Simulation summary

We ran PET-MAD-S 1.6+D3(BJ) (machine-learned potential) on MgBePbGeAs4 (C2) (remark: without LO-TO splitting) and found that its highest zone-center phonon frequency is 511 cm⁻¹.